Simulation summary

Task: estimate the r²SCAN+rVV10 result for Ag1 Bi2 In6 [P2$_{1}$/c].
Answer: average Bader charge of Ag -0.34 e, average Bader charge of In 0.13 e and average Bader charge of Bi -0.23 e

Task: estimate the r2SCAN meta-GGA result for ordered Ba$_{0.25}$Sr$_{0.25}$Ca$_{0.5}$ [P4mm].
Answer: average Bader charge of Ba 0.49 e, average Bader charge of Sr 0.33 e and average Bader charge of Ca -0.41 e